DFT results

## Zn6Cd2S6TeSe (space group #6)
DFT-PBEsol results
calculated smallest direct gap: 0.554 eV

## BiNaF2Br2 (space group #99), (001)-plane biaxial strain: +2%
DFT-HSE06 results
calculated smallest direct gap: 2.618 eV

## Bi2Ba2O5 (space group #14), (001)-plane biaxial strain: -2.4%
DFT-PBE results
calculated smallest direct gap: 2.237 eV

## SnHfZn2O6 (space group #146)
optB86b-vdW+U results
calculated smallest direct gap: 2.776 eV

## In2TeSe, isolated sheet
HSE06@PBE results
calculated smallest direct gap: 1.756 eV

## BaSi6N8 (space group #44), (100)-plane biaxial strain: +1%
HSE06@PBE results
calculated smallest direct gap: 4.929 eV

## Mg2CdSn5O8 (space group Pm), at 4 GPa
HSEsol results
calculated smallest direct gap: 1.460 eV

## ZnMgSe2 (space group #156), (0001)-plane biaxial strain: -0.8%
PBE0@PBE results
calculated smallest direct gap: 3.402 eV